Calculated properties

Calculations on Ag₆LaSr₂ (P6/mmm) with r2SCAN yield a ΔEf of -0.27 eV per atom. Calculations on AgAsBaTe₃ (P2₁/m) with r2SCAN yield a ΔEf of -0.68 eV per atom. Calculations on Co₃Ga₄NiPt₄ (P1̄) with PET-OMat-S (machine-learned potential) yield a ΔEf of -0.35 eV per atom. Calculations on Hf4FeGa (P4/mcc) with r2SCAN yield a ΔEf of -0.22 eV per atom. With LDA, we obtain for HfTa5W6 (Immm) (remark: doubtful: it includes the strain energy of another functional's geometry) a ΔEf of -0.05 eV per atom. With OFR2, we obtain for Pt₉Ti₂Zr (P3̄m1) (remark: doubtful: it includes the strain energy of another functional's geometry) a ΔEf of -0.93 eV per atom. Calculations on FeCo3Ni2 (C2/m) with r2SCAN (remark: doubtful: it includes the strain energy of another functional's geometry) yield a ΔEf of -0.02 eV per atom. Calculations on Y7Pt2Se2 (Imm2) with r²SCAN+SOC (remark: doubtful: it includes the strain energy of another functional's geometry) yield a ΔEf of -1.29 eV per atom. With r2SCAN, we obtain for I₃InSn (R3̄) a ΔEf of -0.65 eV per atom. Calculations on NbV5CoRh (Pmm2) with PET-OMat-S (machine-learned potential) yield a ΔEf of -0.19 eV per atom. Calculations on Ag₇Al₂AuSb (Cm) with r2SCAN yield a ΔEf of -0.03 eV per atom. Calculations on In₃Sr₄Zn (P4/mmm) with r2SCAN yield a ΔEf of -0.44 eV per atom. Calculations on Fe₆MnNi₈Pt (I4mm) with SevenNet-0 (machine-learned potential) yield a ΔEf of -0.03 eV per atom. With LDA, we obtain for Sc3Zn4Si2 (P-62m) (remark: doubtful: it includes the strain energy of another functional's geometry) a ΔEf of -0.61 eV per atom. Calculations on CN₃Ti₂Zr₂ (R3m) with PET-OMat-S (machine-learned potential) yield a ΔEf of -1.55 eV per atom. Calculations on IrMo₄RuW₂ (Pmmm) with optB88-vdW (remark: doubtful: it includes the strain energy of another functional's geometry) yield a ΔEf of -0.01 eV per atom. Calculations on Br₂CdCl₂Na₂ (Cmmm) with LDA yield a ΔEf of -1.61 eV per atom. Calculations on CoGe₃Pd₃Zr₂ (Amm2) with rSCAN (remark: doubtful: it includes the strain energy of another functional's geometry) yield a ΔEf of -0.59 eV per atom. With BEEF-vdW, we obtain for barytocalcite BaC₂CaO₆ (remark: doubtful: it includes the strain energy of another functional's geometry) a ΔEf of -2.36 eV per atom. Calculations on BaO₄PbV (Cmcm) with r2SCAN yield a ΔEf of -2.36 eV per atom. Calculations on Cu₂P₃SbSn₂ (C2) with PET-OMat-S (machine-learned potential) yield a ΔEf of 0.00 eV per atom. With HSE06+D3(BJ), we obtain for a 2D slab of Pt₄S₅Se₅Zr (Cm) (1 ML) (remark: doubtful: it includes the strain energy of another functional's geometry) a ΔEf of -0.55 eV per atom. With SevenNet-l3i5 (machine-learned potential), we obtain for CaPt₃Si (I4mm) a ΔEf of -0.93 eV per atom. With PBEsol, we obtain for Co5Pd4Ni (P3m1) a ΔEf of 0.09 eV per atom.